Computed values

At the r2SCAN+rVV10 level, P2O5 in No. 62 shows a net moment of 0.00 μB per atom. According to DFT-r2SCAN, CoSn in No. 166 (remark: the magnetic order is undecided) has a net moment of 0.78 μB per atom.